First-principles data

Mo5Nb3 (space group P4/mmm) by r2SCAN+D3(BJ)-ATM -> volume per atom 16.3 Å^3/atom
ScZnRhO₄ (space group Imma), +0.75% (100) biaxial strain by GGA-PBEsol -> volume per atom 11.3 Å^3/atom
Ti₂AlN (space group R3m) by HSE06 hybrid DFT -> volume per atom 12.9 Å^3/atom
InScN₂ (space group I4̄2d) by GGA-PBEsol -> volume per atom 14.8 Å^3/atom
BaVN2 (space group P4/nmm) by r2SCAN+rVV10 -> volume per atom 15.0 Å^3/atom
Ba₂Au₂Sn (space group C2/m) by GGA-PBEsol -> volume per atom 29.1 Å^3/atom
gamma titanium aluminide by BEEF-vdW -> volume per atom 16.2 Å^3/atom
VPd7 (space group I4/mmm) by MEAM (force field) -> volume per atom 14.6 Å^3/atom